In experiments on PbWO4 (P21/c), the density is 8.46 g/cm³ (raspite, monoclinic, 298 K).
Q: What does r2SCAN+rVV10 give for raspite (PWO) (P21/c)?
A: The density ρ is 8.52 g/cm3, the decomposition energy ΔEd (compound minus competing phases) is -70 meV/atom and the atomisation energy per atom is 5.92 eV atom⁻¹.

Task: estimate the RPBE result for the (112) surface of orthorhombic CoGeMn2 (Imm2) (remark: relaxed again into space group I-4m2).
Answer: DFT (RPBE) adsorption energy for C* 1.844 eV, ΔE_ads(CH3) at the RPBE level 0.58 eV and RPBE adsorption energy of C relative to that of CH3 1.26 eV

Q: What does r2SCAN+rVV10 give for orthorhombic Al2Mg2O5 (Ima2)?
A: The formation enthalpy is -3.10 eV atom⁻¹.

Task: estimate the DD-RSH-CAM with spin-orbit coupling result for orthorhombic MgS3Zn2 (Cmc21).
Answer: calculated band gap Eg 4.58 eV

Task: estimate the HSE result for rhombohedral Ge15O56Sc16Ti (R-3m).
Answer: calculated band gap Eg 4.92 eV

Q: What does r²SCAN give for the (20-1) surface of Ag3CdIn (P21/m)?
A: The γ_surf is 0.72 J/m².

Task: estimate the r2SCAN+rVV10 result for tetragonal AgGaS3Zn (I-42d) (elements: metals).
Answer: E_form of the lowest-energy stoichiometric antisite pair 0.13 eV

Q: What does r2SCAN+rVV10 give for tetragonal CaPbSe2 (P4/mmm)?
A: The density ρ is 6.09 g/cm3, the decomposition energy ΔEd (compound minus competing phases) is 16 meV/atom and the atomisation energy per atom is 4.17 eV atom⁻¹.

Task: estimate the r2SCAN+rVV10 result for the (0001) surface of hexagonal BaGeO6Te (P-6c2).
Answer: valence band maximum below the vacuum level 4.19 eV

Q: What does r²SCAN give for the (10-10) surface of hexagonal NiPb3Tb5 (P63/mcm) (spin-unpolarized)?
A: The workfunction is 4.07 eV.

Task: estimate the r²SCAN result for tetragonal La4Ni2Ru (I-42d).
Answer: formation enthalpy -0.24 eV atom⁻¹

Q: What does HSE give for triclinic NiO6Sr2Te (P-1)?
A: The formation enthalpy is -2.05 eV atom⁻¹.